Computed values

Sr2LaCu3O6 in No. 123 was studied in r2SCAN+U, where its average Bader volume per Sr atom equals 17.9 Å3, its average Bader volume per La atom equals 16.9 Å3, its average Bader volume per Cu atom equals 14.3 Å3 and its average Bader volume per O atom equals 13.0 Å3.